## CuMgAs in P4/nmm, tetragonal
r2SCAN meta-GGA results
shear modulus: 39 GPa
Young's modulus: 101 GPa

## BiCo2GaO5 in Pca21
r²SCAN+U+rVV10 results
formation energy: -1.49 eV/atom

## InMnF3 in P213, cubic
r²SCANh results
magnetic moment: 0.00 μB/atom

## Ga2MgO2 in Cm, monoclinic
r2SCAN meta-GGA results
volume: 12.4 Å³/atom

## Hf2MnS4 in Fd-3m, cubic
r2SCAN meta-GGA results
formation energy: -1.53 eV/atom

## AlScCa3Sb4 in Cc, monoclinic
r2SCAN meta-GGA results
magnetic moment: 0.00 μB/atom

## ordered Hg0.2Zn0.8Se in P21, monoclinic, (10-3) facet
r²SCAN+rVV10 results
surface energy: 0.45 J/m2

## NbLi3O3 in P3, trigonal
r2SCAN meta-GGA results
calculated band gap: 1.26 eV

## MgSn2VO6 in R-3
r²SCAN+U results
formation energy: -2.21 eV/atom

## La2CoGa6 in Fm-3m
r2SCAN meta-GGA results
remark: the magnetic order is undecided
magnetic moment: 0.00 μB/atom

## V2O5 in C2/m
r2SCAN meta-GGA results
density: 3.30 g/cm³
energy above competing phases: 48 meV/atom
cohesive energy: 5.77 eV/atom
measured: V2O5 (Pmmn): cohesive energy 5.68 eV per atom (atomization enthalpy at 298 K, from measured heats, thermochemical cycle); V2O5 (orthorhombic, Pmmn): density 3.371 g/cm³ (293 K, calculated from X-ray cell)

## Ga3CoO6 in P-6m2, hexagonal
r²SCAN+rVV10 results
volume: 10.1 Å³/atom

## FeSnSe2O6 in P-1
r²SCAN+U+rVV10 results
volume: 14.1 Å³/atom

## Be3B14 in R3m, rhombohedral, (10-11) facet
r2SCAN meta-GGA results
surface energy: 1.82 J/m2

## CaMgIn2O5 in Pbam
r2SCAN meta-GGA results
magnetic moment: 0.00 μB/atom

## VCrSiO4F in C2/c, monoclinic
r2SCAN meta-GGA results
magnetic moment: 0.10 μB/atom

## InHfSbS5 in P21/m
r2SCAN meta-GGA results
volume: 24.7 Å³/atom

## Mn4YLu in F-43m, cubic
r2SCAN meta-GGA results
shear modulus: 50 GPa
Young's modulus: 116 GPa

## Zn2GaO6N in Cm, monoclinic
r²SCAN+rVV10 results
calculated least direct gap: 2.59 eV

## Co7Pt in Fm-3m
r2SCAN meta-GGA results
volume: 11.6 Å³/atom

## NiY2KO4 in C2/m, monoclinic
r²SCAN+U results
formation energy: -2.78 eV/atom

## RuNF2 in Pmma, orthorhombic
r²SCAN+rVV10 results
formation energy: -1.11 eV/atom

## NbZrBaSe5 in P-1, triclinic
r2SCAN meta-GGA results
remark: the magnetic order is undecided
magnetic moment: 0.01 μB/atom

## GaCuPt2Fe4 in I4/mmm, tetragonal, (100) facet
r2SCAN meta-GGA results
work function: 4.27 eV

## Al2MgS4 in Pc, monoclinic
r²SCANh results
magnetic moment: 0.00 μB/atom

## AgTiVO5 in P21/m, no spin
r2SCAN meta-GGA results
density: 4.70 g/cm³
cohesive energy: 5.66 eV/atom

## Fe7Mo2Ti4 in R-3m, rhombohedral
r2SCAN meta-GGA results
magnetic moment: 0.84 μB/atom

## PaOs3B in Pm-3m, along: 1 1 1
r2SCAN meta-GGA results
ideal tensile strength: 32.1 GPa
tensile strain at the peak stress: 20 %

## IrRuNiY in Cm, monoclinic
r2SCAN meta-GGA results
magnetic moment: 0.00 μB/atom

## CuPdC in Cmcm, orthorhombic
r2SCAN meta-GGA results
magnetic moment: 0.00 μB/atom

## Sn2VO3(BO3) in P-1
r²SCAN+rVV10 results
energy above competing phases: 23 meV/atom
cohesive energy: 5.73 eV/atom

## NiTeO3 in Pnma, orthorhombic
r2SCAN meta-GGA results
formation energy: -1.09 eV/atom